Calculated properties

| Formula | Symmetry | System | experimental value | Theory | Remark | Result |
|---|---|---|---|---|---|---|
| Pd₅Zn₂Si | Pbam | Cu-on-Zn substitution, substituted fraction x = 1/8 | - | DFT-r2SCAN | - | substitutional energy 0.88 eV |
| GeSiO₄ | I4₁md | - | - | DFT-HSE06 | - | calculated largest gap near EF 5.254 eV; calculated gap between the highest occupied and lowest unoccupied levels 5.254 eV |
| PbSn₂S₃ | P3̄m1 | Sb-on-Pb substitution, substituted fraction x = 1/4 | - | DFT-PBEsol | - | cell length a 4.140 Å; cell parameter along the c axis 9.870 Å; average distance from the dopant site to its 6 nearest neighbors 2.835 Å; lattice volume change on a per-atom basis 0.774 % |
| Y2GeCl2 | R-3m | - | - | rVV10 | without LO-TO splitting | highest phonon wavenumber at q = 0 (without LO–TO splitting) 237 1/cm |
| Fe₄Co₃Ni₉ | R3̄m | - | - | PET-OMat-S (machine-learned potential) | - | formation energy per atom -0.07 eV per atom |
| WGe2 | I4/mmm | Mg substituting for Ge, 1 in 18 | - | DFT-r2SCAN | - | density of electronic states g(E) within roughly 0.4 eV on either side of the Fermi level 0.277 states/eV per atom |
| PdAl | P2₁3 | Ag-on-Pd substitution, substituted fraction x = 1/16 | - | OFR2 | doubtful: it includes the strain energy of another functional's geometry | substitutional energy 1.35 eV |
| CdHg2STe2 | Cmc21 | (100) surface, 13.3 Å film | - | DFT-PBEsol | - | valence band maximum below the vacuum level 5.28 eV |
| Ti₅Nb₂ | C2/c | (001) slab, 10.7 Å thick film | - | DFT-PBEsol | doubtful: the cells may differ in a second way, such as a distortion that only some of them made, so their differences needn't come from the stated change | surface formation energy 2.18 J/m^2 |
| hexagonal Pm₂O₃ | - | neutral O monovacancy (4-fold site), 30-atom cell, O-rich growth conditions | - | MACE-MPA-0+D3(BJ) (machine-learned potential) | - | E_form 5.99 eV |
| Hf₃SnN₂ | P6₃/mmc | neutral Sn monovacancy, 36-site supercell | - | DFT-HSE06 | - | density of electronic states g(E) within roughly 0.4 eV on either side of the Fermi level 0.270 states/eV per atom |
| cubic NpPd₃ | - | neutral Np monovacancy, 32-atom cell, Pd-rich growth conditions | - | MACE-MPA-0 (machine-learned potential) | - | E_form 0.30 eV |
| Sr2TeBr2 | P-3m1 | - | - | HSE12 | - | calculated Eg 4.00 eV |
| SbSeCl | P21/m | neutral Se-on-Sb antisite, 24-atom cell | - | rVV10 | - | mean outward NN displacement Δr around the defect 0.026 Å; max. displacement of host atoms 0.362 Å |
| Mg₂Zn₃S₄Te | Cm | neutral Mg monovacancy (3-fold site), 30-site supercell | - | N12 | - | calculated largest gap near EF 1.129 eV; calculated gap between the highest occupied and lowest unoccupied levels 0.000 eV |
| c-Zr₃N₄ | I4̄3d | Pt-on-Zr substitution, substituted fraction x = 1/12 | undoped Zr3N4 (cubic Th3P4 type, I-43d): band gap = 1.6 eV (direct; spectroscopy combined with theory, soft X-ray spectroscopy) | DD-RSH-CAM | - | calculated largest gap near EF 1.268 eV; calculated gap between the highest occupied and lowest unoccupied levels 1.268 eV |
| Hf₂S₃Te | C2/m | nanosheet, 2L | - | r2SCAN+D3(BJ) | - | electron affinity 4.94 eV |
| Ga₂GeTe | I4̄2d | (110) slab, 12.6 Å thick film | - | DFT-PBEsol | - | valence band maximum below the vacuum level 4.58 eV |
| LaRh2Cu4 | I4/mmm | Zr substituting for La, 1 in 4 | - | DFT-HSE06 | - | substitutional energy 0.79 eV |
| SrRuIrGa₂ | I4̄m2 | neutral antisite Ru on the Ir sublattice, pure-element reservoirs, 25-atom supercell | - | DFT-PBEsol | - | E_form 0.98 eV |
| CsTlZn2Sb2 | P-3m1 | - | - | vdW-DF3-opt1 | doubtful: it includes the strain energy of another functional's geometry | formation energy per atom -0.20 eV per atom |
| HgZn3Te4 | Pmn21 | - | - | GW (G0W0@PBEsol) | - | calculated largest gap near EF 1.286 eV; calculated gap between the highest occupied and lowest unoccupied levels 1.286 eV |
| K₂NaNbO₄ | I4̄ | - | - | DFT-PBEsol | - | me* 0.64 m_0 |
| Ti4AuIn3 | P4/mmm | Sn substituting for In (site 2 of 2), 1 in 12 | - | TM | doubtful: it includes the strain energy of another functional's geometry | substitutional energy -0.37 eV |